Computed values

crystal & space group & functional & heat of formation [eV per atom] \\
\hline
Ca$_{3}$C$_{3}$Te & P$\bar{6}$m2 & r2SCAN+rVV10 & -0.6 \\